Computed values

Compound & Space group & Case & Theory & Remark & Result \\
\hline
gas-phase ion-pair formation e⁻ + Pt(C2Me2)(CO)2 → Pt(CO)2⁻ + MeC≡CMe⁺ + e⁻ & - & C2Me2: 2-butyne & r2SCAN-D4//ωB97X-D3(BJ) & not checked against measurements & thermodynamic threshold (T = 0 K) 9.25 eV \\
amorphous Ga-Zn oxide (Ga:Zn = 1:1) & - & O atom (bonded to 1 Ga and 3 Zn; 3.63 Å from the defect) at interstitial H (charge -1; as H on metal; nearest metals Zn at 1.7 Å, Ga at 1.8 Å, Zn at 2.6 Å, Ga at 2.7 Å and Zn at 2.7 Å) & r2SCAN & such values missed their lab check; a learned potential made the glass; usually not the lowest form at this charge & ¹⁷O quadrupolar coupling constant C_Q -3.69 MHz; EFG asymmetry parameter η 0.83 \\
fluorinated ZnO(10$\bar{1}$0) surface of wurtzite, 11.9 F per nm² & - & Cl atom (in Cl3Ti; bonded to Ti, and to 2 Zn of the surface) of reacted TiCl4 (split into Cl3Ti (on F, O and Zn) and Cl (on Zn)), surface concentration Γ = 0.75 nm⁻² & r2SCAN ΔSCF on r2SCAN+rVV10 geometries & not checked against measurements; the surface is metastable, as it has a lower form; other products may be lower & chemical shift ΔE$_b$ of the chlorine 2p3/2 binding energy relative to chlorine bonded to titanium in TiCl$_4$ vapour -0.02 eV; initial-state term of ΔE$_B$(Cl 2p3/2) relative to Cl attached to Ti in TiCl$_4$ gas 1.10 eV; final-state component ΔE$_{final}$ of the Cl 2p3/2 shift from Cl bonded to Ti in TiCl$_4$ gas -1.12 eV \\
a-InGaZnO$_4$ (6.9 OH/nm²) & - & reaction OH* + H2S → SH* + H2O (surface group's replacement), cell area 1.16 nm² & r2SCAN+rVV10 & one patch of a glass that a learned potential made & E$_{HOMO}$ (slab, vs. vacuum, before reaction) -5.86 eV; slab ε$_{LUMO}$ referenced to the vacuum level (before reaction) -3.99 eV \\
reconstructed m-HfO$_2$(001) with S_O substitutions at 11.4 nm⁻², introduced after reconstruction of the bare surface & - & recoil ejection of S from the surface, single trajectory, S bonded to 6 Hf atoms of the slab and 1.84 Å lower than the highest atom, given 10.09 eV of kinetic energy along the outward normal, 1.06 nm² supercell, T = 0 K & r2SCAN molecular dynamics & - & S kinetic energy perpendicular to the surface at 6.99 fs 9.47 eV; S kinetic energy perpendicular to the surface at 14.35 fs 8.15 eV; S kinetic energy perpendicular to the surface at 21.02 fs 6.61 eV; S kinetic energy perpendicular to the surface at 30.2 fs 4.61 eV; S kinetic energy perpendicular to the surface at 41.37 fs 2.87 eV; S kinetic energy perpendicular to the surface at 52.92 fs 1.78 eV \\
α-cristobalite SiO$_2$(101) with 4.9 NH$_2$ per nm² & - & etch step (*O)3Si(NH2) + HCl(g) → (*O)3SiCl + NH3(g) (HCl replacing NH2), cell area 1.63 nm² & rev-vdW-DF2//r2SCAN+rVV10 & r2SCAN+rVV10 missed its lab check on barriers; a higher saddle may lie on the way; a lower path may exist; the saddle covers only a later part of the step; the surface is metastable, as it has a lower form & E(TS) − E(separated reactants) 0.54 eV \\
structurally rearranged, initially clean (001) face of monoclinic ZrO$_2$ with 2.8 oxygen atoms per square nanometer each replaced by 2 F & - & 1.07 nm² supercell & r2SCAN+rVV10 & from a provisional projection & average ICOHP of the F-Zr bonds for added F coordinated to 2 Zr -3.56 eV; mean fluorine–zirconium bond order (ICOBI) for added fluorine bound to 2 Zr 0.39 \\
OsAl & Pm$\bar{3}$m & Mn diffusing by the vacancy mechanism, substitutional on the Os site, paired with V_Os & r2SCAN & this method missed its lab check; an upper bound & activation energy of diffusion at a fixed vacancy concentration 2.84 eV \\